Calculations on HF₂⁻ attack on a GeH(OH)₂-SiH₃ cluster representing SiGe with Ge–Si bond rupture in aqueous medium (3 further explicit waters, etchant at 1 mol/L, an alternative to the lowest path found, associative path) with r2SCAN-D4/SMD//B3LYP-D4 (remark: this method missed its lab check; ωB97M-V's barriers for Ge and SiGe are far above those from measured etch rates) yield a Gibbs free energy barrier at 25 °C (largest rise from the reactants or any preceding minimum) of 133.7 kJ/mol.

With ωB97M-V/C-PCM//B3LYP-D4, we obtain for OH⁻ attack on a GaCl₂(H₂O)-SbH₂ cluster representing GaSb with Ga–Sb bond rupture in aqueous medium (3 further explicit waters, etchant at 1 mol/L, hydrolysis) (remark: this method missed its lab check; the metal has fewer neighbors than in many solids, so may react far more easily than its film; the metal may hold too few waters; ωB97M-V's barriers on metals are below measured ones) a Gibbs free energy barrier at 25 °C (largest rise from the reactants or any preceding minimum) of 169.2 kJ/mol and a log10 k (Eyring, per bond, k in s⁻¹, 25 °C, 1 M etchant) of -16.9.